Crystal & System & Method & Remark & Saddle-point distance R(Al···O) of the bond formed in the reaction [Å] & Saddle-point distance R(C···O) of the bond formed in the reaction [Å] & Saddle-point distance R(H···O) of the bond formed in the reaction [Å] & Saddle-point distance R(Al···C) of the bond broken in the reaction [Å] & O-O distance at the transition state (a bond that the reaction breaks) [Å] & Saddle-point distance R(O···H) of the bond broken in the reaction [Å] \\
\hline
hydroxylated α-Al2O3(0001) with 15.3 bridging OH per nm² & reaction O-AlMeCl* + H2O2 → O-AlCl(OMe)* + H2O (oxidant's insertion; following O-H* + AlMe2Cl → O-AlMeCl* + CH4; the grafted Al is bonded to one O and two OH of the surface), 1.37 nm² cell & r²SCAN+rVV10 & a structure isn't fully relaxed & 1.90 & 2.25 & 2.01 & 2.25 & 1.81 & 0.97 \\